First-principles data

## Li3SrAlTe4 [P-43m]
DFT (PBE) results
mean electron mass: 0.32 electron masses

## In2VPO8 [Amm2], +3.6% biaxial strain in the (001) plane
rev-vdW-DF2 results
mean electron mass: 0.52 electron masses

## Rb$_2$PbSnCl$_6$ [P4/mmm]
DFT (PBE) results
mean electron mass: 0.25 electron masses

## TaN [I4$_1$md], ε$_{biax}$ = -2% in the (001) plane
GLLB-SC results
mean electron mass: 0.45 electron masses